Computed values

- Ti2C(110) deposited on NaH(100): r2SCAN+rVV10 (remark: this method failed a lab check: work of separation) ideal work of separation 1.33 J m-2
- CdCu2GeTe4 (I-42m, no. 121), (112) face: r2SCAN+rVV10 (remark: may be polar) surface energy γ 0.51 J m-2
- Co2Si(001) deposited on CaO(100): r2SCAN+rVV10 (remark: this method failed a lab check: work of separation) ideal work of separation 0.945 J m-2
- CaO(100) deposited on La2O2Se(0001): r2SCAN+rVV10 ideal work of separation 1.05 J m-2, minimum atom–atom distance between film and substrate 2.33 Å, interface dipole potential step ΔV -0.729 eV